Simulation summary

Ga2PSb in I-42d, #122 / PET-OMat-S (machine-learned potential) / ΔHf: -0.25 eV per atom
HfGe in Pnma / OFR2 / ΔHf: -0.67 eV per atom
IrPTe in P213, #198 / DFT (LDA) / ΔHf: -0.57 eV per atom
Na2AcLuS4 in P2/m, #10 / DFT (PBEsol) / ΔHf: -1.81 eV per atom
Ag3Au3H4F2 in Cm, #8 / PET-MAD-S 1.6 (machine-learned potential) / ΔHf: -0.23 eV per atom
Ba2SnNbO6 in Fm-3m, #225 / OFR2 / ΔHf: -2.61 eV per atom
YPt5Al2 in I4/mmm, #139 / PET-OMat-S (machine-learned potential) / ΔHf: -1.08 eV per atom
Al6N3PAs2 in P31m, #157 / DFT (PBEsol) / ΔHf: -0.58 eV per atom
KRb3Mg4Bi4 in I4mm, #107 / SCAN / ΔHf: -0.56 eV per atom
NaAg3ZrSe4 in P-43m / DFT (r2SCAN) / ΔHf: -0.83 eV per atom
ZnHg7SSe7 in P3m1, #156 / DFT (PBEsol) / ΔHf: -0.25 eV per atom
Zn2PtAg in P4/mmm / r2SCAN+SOC / ΔHf: -0.31 eV per atom
Ti6RuTe2 in P-62m, #189 / SCAN / ΔHf: -0.52 eV per atom
La3Al4Ge2 in P-62m, #189 / SCAN+rVV10 / ΔHf: -0.65 eV per atom
CuNiP in F-43m / DFT (r2SCAN) / ΔHf: -0.28 eV per atom
Nb2MoRu in Fm-3m, #225 / WC / ΔHf: -0.24 eV per atom
Pb2Sn2TeSSe2 in Pm, #6 / PET-OMAD-S (machine-learned potential) / ΔHf: -0.43 eV per atom
K3Ag2AuF6 in C2/m, #12 / DFT (r2SCAN) / ΔHf: -1.95 eV per atom
FeNiO3 in R-3, #148 / DFT (LDA) (remark: doubtful: it includes the strain energy of another functional's geometry) / ΔHf: -1.34 eV per atom
SrAu3Zn2 in P6/mmm, #191 / PBEsol+SOC (remark: doubtful: it includes the strain energy of another functional's geometry) / ΔHf: -0.46 eV per atom
PbGeTeO6 in P312, #149 / DFT (r2SCAN) / ΔHf: -1.44 eV per atom
Li2ZnGeTe4 in I-42m, #121 / DFT (PBEsol) / ΔHf: -0.45 eV per atom
V2FePd5 in I4/mmm, #139 / SevenNet-0 (machine-learned potential) / ΔHf: -0.18 eV per atom
Be3Cd5S8 in R3m / AM05 (remark: doubtful: it includes the strain energy of another functional's geometry) / ΔHf: -0.60 eV per atom
Sc3Sb2S in Immm / SOGGA11 / ΔHf: -1.37 eV per atom
Mg4Zn2Te3S3 in P1 / r2SCAN+D3(BJ)-ATM / ΔHf: -1.11 eV per atom
TaWV2C4 in P2/m, #10 / DFT (PBEsol) / ΔHf: -0.39 eV per atom
NbRh7 in Fm-3m, #225 / PET-MAD-S 1.6 (machine-learned potential) / ΔHf: -0.26 eV per atom
TiRh2 in P63/mmc, #194 / DFT (LDA) / ΔHf: -0.70 eV per atom
Li2ZnGeSe4 in Pc / optB88-vdW (remark: doubtful: it includes the strain energy of another functional's geometry) / ΔHf: -0.81 eV per atom
LuIr in P63/mmc, #194 / DFT (r2SCAN) / ΔHf: -0.85 eV per atom; vs experimental value: LuIr (Pm-3m): formation enthalpy -171 kJ/mol (298 K, high temperature calorimetry)
AlGaV2O8 in Cm, #8 / WC / ΔHf: -2.47 eV per atom